compound  space group  functional  remark  computed band gap E$_{g}$ [eV]
CaNd2Te4  I-42d  an optimally tuned hybrid  4f levels left out  1.88
Cs3GaO3  C2/m  HSE06 hybrid DFT  -  4.26
CuZn16Sn15Sb16As16  P1  r2SCAN+rVV10  -  0.00
BiMgO3  P21/c  r2SCAN meta-GGA  -  1.69
double perovskite Sr$_{2}$MnTeO$_{6}$  P2$_{1}$/c, #14  r2SCAN meta-GGA  -  1.05
Y$_{13}$Co$_{2}$  P-1, #2  r2SCAN meta-GGA  -  0.00
La$_{36}$W$_{5}$SeO$_{72}$  P-1, #2  HSE06 hybrid DFT  -  4.34
CuBSeS  Cc, #9  r2SCAN meta-GGA  -  1.64